Within r2SCAN ΔSCF on r2SCAN+rVV10 geometries, a surface O atom (bonded to 3 Hf, and to B of the adsorbate; 3.6 Å below the adsorbate-free surface's top heavy atom) beside intact adsorbed BH3 on amorphous HfO2 surface at a coverage of 6.7 OH per nm² (at a coverage of 0.84/nm²) (remark: its lab check passed, but had no case like this; one small patch, and a learned potential made the glass) is found to have a core-level O 1s binding energy (from the vacuum level of the adsorbate-free surface, calibrated to one measured line) of 535.83 eV, a core-level O 1s binding-energy shift (relative to the substrate's own line) of 1.48 eV, an initial-state part of the O 1s shift (relative to the substrate's own line) of 1.08 eV and a final-state (screening) part of the O 1s shift (relative to the substrate's own line) of 0.40 eV.